When RuPt intermetallic (No. 51) is calculated with DFT (r2SCAN), the density of states within about 0.2 eV of the Fermi energy is 1.527 states/eV per atom and the mean carrier speed at the Fermi energy is 3.062 10⁵ m/s.

We ran SOGGA on copper zinc telluride (CuZnTe2) (No. 156) and found that its density of states within about 0.2 eV of the Fermi energy is 0.477 states/eV per atom and its mean carrier speed at the Fermi energy is 4.938 10⁵ m/s.